Computed values

- orthorhombic HfTiSi₄ in Amm2, orthorhombic, -3% equibiaxial strain in (001): DFT-PBE longest Si bond length in the first coordination shell 2.798 Å, ε_⊥ (normal to the (001) plane) 2.594 %